Calculated properties

formula & space group & theory & result \\
\hline
Ti$_6$Sr$_2$O$_{11}$N$_2$ & Cm & r2SCAN & electron effective mass for density of states calculations 2.8 mₑ; N$_C$ (300 K) 1.1e+20 cm^-3; ΔE to next CB 0.09 eV; m$_h$* 9.4 mₑ; hole density-of-states effective mass 12 mₑ; VB effective density of states at room temperature 1.1e+21 cm^-3 \\
Sr$_3$Ge$_2$B$_6$O$_{16}$ & P$\bar{1}$ & r²SCAN shifted to the HSE06 gap & n (λ = 589 nm, E at 11° to b) 1.68; index of refraction at 589 nm for light polarized 30° from the c-axis 1.70; RI at 589 nm (vibration direction 19° from a) 1.70 \\
SnNb$_6$Sb & Pm$\bar{3}$ & r2SCAN & volume per atom 18.5 Å3/atom \\
Al$_2$AuIr$_2$CrTi$_2$ & P$\bar{4}$m2 & r2SCAN & Curie point 298 K; mean-field ordering temperature 372 K; Weiss temperature 372 K; bandwidth of the spin-wave dispersion 254 meV \\